At the r2SCAN meta-GGA level, BaCdO2 (Fdd2) shows a total magnetic moment per atom of 0.00 μB/atom. At the r2SCAN meta-GGA level, Al4Mn3WSi4 (P4/mmm, #123) (remark: the magnetic order is undecided) shows a total magnetic moment per atom of 0.19 μB/atom. At the HSE06 hybrid DFT level, GaFeBaO4 (Cmc21, #36) shows a calculated band gap Eg of 4.69 eV. At the r2SCAN meta-GGA level, the (100) surface of Ni6Ga3GeAs2 (Pmn21) (no spin) shows an E_vac − EF of 4.73 eV. At the r2SCAN meta-GGA level, Ag3CuNi (P-3, #147) shows a mass per unit volume of 10.02 g/cc, an energy above the lowest-energy combination of other phases of 21 meV atom⁻¹, a crystal binding energy relative to isolated atoms of 3.41 eV per atom and a total DOS at the Fermi energy of 0.42 per eV per atom. At the r2SCAN meta-GGA level, the (10-13) face of Ni2Ca (P6/mmm, #191) (no spin) shows a surface formation energy of 1.31 J/m². According to r2SCAN meta-GGA, In2Pd5Ni (Cmmm, #65) has a maximum local magnetic moment of 0.72 μB, a magnetization of 0.00 T, a magnitude of the spin polarisation P at the Fermi energy of 0.00 % and an E(lowest non-FM order) − E(FM) of -10.1 meV per magnetic atom. According to r2SCAN meta-GGA, RhLaB (C2/m, #12) has an E_form of -0.22 eV per atom. According to r2SCAN meta-GGA, Fe3Nb5 (I4/mcm, #140) has a cell volume per atom of 15.8 Å^3/atom. At the r2SCAN meta-GGA level, BiNbTa6 (Pmm2, #25) shows a total magnetic moment per atom of 0.00 μB/atom. According to r²SCAN+rVV10, GeSe2 (P42/nmc, #137) has a cell volume per atom of 25.6 Å^3/atom. At the r2SCAN meta-GGA level, the (0001) face of Tc2Nb4O17 (P321, #150) shows an ionization potential of 7.68 eV. At the HSE06 hybrid DFT level, BeNa2S2 (Ibam, #72) shows a voltage window width ΔV (vs. Na) of 1.30 V. At the r2SCAN meta-GGA level, CuPd2Fe (P4/mmm, #123) shows a maximum local magnetic moment of 3.49 μB, a magnetization of 0.00 T, a magnitude of the spin polarisation P at the Fermi energy of 0.00 % and an E(lowest non-FM order) − E(FM) of -63 meV per magnetic atom. At the r²SCAN+rVV10 level, HfNiAs2 (Pbam) shows a calculated band gap Eg of 0.00 eV. At the r²SCAN+U level, CrSc2ZnO6 (C2/c, #15) shows a calculated minimum direct energy gap of 1.18 eV. According to r²SCAN+rVV10, the (21-34) face of MgCaTe2 (R-3m, #166) has a surface formation energy of 0.58 J/m². At the r2SCAN meta-GGA level, Mo2CoNiPt3 (I4mm) shows a cell volume per atom of 14.0 Å^3/atom. According to r²SCAN+rVV10, the (111) face of GaGe2Sb (I-42d, #122) has a surface formation energy of 0.90 J/m². At the r²SCAN+rVV10 level, monoclinic WO2 shows a total magnetic moment per atom of 0.00 μB/atom. At the r2SCAN meta-GGA level, VMn3Co8Si4 (Pm-3m) shows an E_form of -0.50 eV per atom. According to r2SCAN meta-GGA, CoSr2TeSe5 (Pnma, #62) has a calculated minimum direct energy gap of 1.13 eV. At the r2SCAN meta-GGA level, NbLa2O4 (P4/n, #85) shows an E_form of -3.17 eV per atom. When TiN0.8 (alloy, Fm-3m) is measured, the Young's modulus is 408 GPa (film, 298 K, approximate composition, 5 um magnetron-sputtered coating on steel, nanoindentation). According to r2SCAN meta-GGA, Ti5N4 (I4/m, #87) (no spin) has a G-modulus of 141 GPa and an elastic modulus of 353 GPa. According to r2SCAN meta-GGA, ScMg3N3 (Ima2, #46) has a total magnetic moment per atom of 0.00 μB/atom. At the r2SCAN meta-GGA level, the (1-10) face of MoBaO3F2 (P-1, #2) shows a surface formation energy of 0.28 J/m². According to r²SCAN+rVV10, FeIn2Se3S (P21/c) has an E_form of -0.62 eV per atom. According to r2SCAN meta-GGA, In3O5 (P1) (remark: the magnetic order is undecided) has a total magnetic moment per atom of 0.03 μB/atom. According to r2SCAN meta-GGA, Au2Cu3Ti (Cmcm, #63) has a mass per unit volume of 12.26 g/cc, an energy above the lowest-energy combination of other phases of 25 meV atom⁻¹, a crystal binding energy relative to isolated atoms of 4.09 eV per atom and a total DOS at the Fermi energy of 0.37 per eV per atom. At the PET-OMat, harmonic, on a structure that the potential relaxed and DFT didn't level, FeK4Te3 (P213, #198) shows a frequency of the softest zone-centre optic mode with a machine-learning interatomic potential (negative when imaginary) of 17 cm-1, a maximum phonon frequency at Γ from a machine-learned interatomic potential (no NAC) of 229 cm-1, a lowest phonon frequency at cell-doubling wavevectors from a machine-learning potential (negative if imaginary) of -4 cm-1 and an upper limit of the phonon spectrum predicted by an ML potential of 233 cm-1. According to r²SCAN+rVV10, PtBiO4 (C2, #5) has a total magnetic moment per atom of 0.00 μB/atom. At the r2SCAN meta-GGA level, Al2Ga2Zn3Mn4Mo2B2 (Cmmm, #65) (remark: the magnetic order is undecided) shows a total magnetic moment per atom of 0.00 μB/atom.